Calculations on an ordered monolayer of the phosphonic acid C8H19O3P (R-PO(OH)2 → RPO3* + H2, R = octyl) on unmodified NiAl (110) surface with rev-vdW-DF2 (remark: this kind of calculation missed its lab check; at one density or more, the molecules pull a cation off the surface, and may etch it) yield a packing density with the lowest energy per molecule (out of 3.46 and 4.33) of 3.46 molecules/nm². Calculations on the reaction CH3C(CH2)NCHCH* → CH2C(CH2)NCHCH* + H* on Ni/Si-terminated NiSi(010) (axes b < a < c) with RPBE//rev-vdW-DF2 yield an activation barrier from the adsorbed reactant of 0.97 eV. With RPBE, we obtain for Si dangling bond with two Si and one O back bonds near the Si(001)/Al2O3 interface (0.6 Å into the Si from interface 1, the upper (001) face of Si against Al2O3, total charge 0, reaction: Si-H + NH3 → Si-NH2 + H2) (remark: one path at one site in one model; the bonds that change differ from those named; not checked against measurements) a forward barrier of 0.88 eV. With r2SCAN ΔSCF on r2SCAN+rVV10 geometries, we obtain for a surface Ta atom (bonded to 5 N and H, and to C of the adsorbate; 0.7 Å below the adsorbate-free surface's top heavy atom; one of 2 alike) beside intact adsorbed InMe3 on bare cubic TaN(100), distorted (coverage 0.65 per nm²) (remark: its lab check passed, but had no case like this; the thin slab distorts; the surface is metastable, as it has a lower form; the slab is probably too thin, so it may be 0.4 eV off; its calibration, in a metal, may not carry over; at best metastable, as a reacted form is lower) a core-level Ta 4f7/2 binding energy (from the Fermi level, calibrated to one measured line) of 23.97 eV. Calculations on the Re_Zn defect in cubic ordered Mg0.125Zn0.875Se [#216] (ordered-alloy cell, site 4b, Se coordination number 4, mean interatomic distance to these Se atoms 2.47 Å) with DD-RSH-CAM (remark: spin-orbit coupling matters here, and is left out; less sure for a partly filled d or f shell) yield a transition level above valence band (+2/+1) of 0.77 eV, a transition level below conduction band (+2/+1) of 2.43 eV, a transition level above valence band (+1/0) of 1.45 eV and a transition level below conduction band (+1/0) of 1.75 eV. With LAK ΔSCF on r2SCAN geometries, we obtain for an In atom (neighbours O at 2.02, 2.05, 2.07 and 2.16 Å; nearest metal Zn at 2.84 Å; 2.59 Å from the defect) at an O vacancy (charge +2; the missing O was bonded to 3 In and 1 Zn; nearest metals In at 2.5 Å, In at 2.6 Å, Zn at 2.7 Å, In at 2.9 Å and In at 3.4 Å) in a-InGaZnO (In:Ga:Zn = 3:1:1) (remark: not checked against measurements; a learned potential made the glass; without the cell's charged background, about 0.2 eV higher per unit of positive charge) a core-level In 3d binding-energy shift (relative to its element's mean in the defect-free film) of 0.50 eV. With r2SCAN+rVV10, we obtain for a top Sn atom (originally bonded to 6 F) carrying 4 SCH3 (the surface has 4 F fewer) on (001) surface of SnF4 (1.65 nm² supercell) (remark: a state may be metastable) a Bader charge of the Sn atom of 1.68 e, a total Bader charge of the ligands of -0.85 e, an outward displacement of the Sn atom of 2.32 Å, a length of the Sn atom's shortest bond to the surface of 2.19 Å and a number of the Sn atom's remaining bonds to the surface of 1. With r2SCAN with half a core hole, we obtain for an O atom (neighbours Zn at 1.88 Å (which has 4 O), Zn at 2.01 Å (5 O), In at 2.12 Å (6 O); 2.95 Å from the defect) at an O vacancy (charge +2; the missing O was bonded to 2 In and 1 Zn; nearest metals In at 2.1 Å, Zn at 2.4 Å, In at 3.0 Å, Zn at 3.0 Å and In at 3.2 Å) in amorphous oxide of In and Zn in the atomic ratio 2:1 (convolved with a 1 eV broadening function, energies calibrated on the observed peak of ZnO) (remark: not checked against measurements; a learned potential made the glass; includes a lasting rearrangement of the glass) a peak cross-section of the O K-edge absorption (1st of 4 peaks) of 1.07 Mb, a peak cross-section of the O K-edge absorption (2nd of 4 peaks) of 0.82 Mb, a peak cross-section of the O K-edge absorption (3rd of 4 peaks) of 0.65 Mb and a peak cross-section of the O K-edge absorption (4th of 4 peaks) of 0.55 Mb.